First-principles data

Q: What does rev-vdW-DF2 give for cyclo-CCCH(O)CHCHCH adsorbed on Mo(321)?
A: The shortest bond from adsorbate O to surface Mo is 2.07 Å, the shortest bond from adsorbate C to surface Mo is 2.22 Å, the O-C bond length within the adsorbate is 1.45 Å and the longest C-C bond length within the adsorbate is 1.56 Å.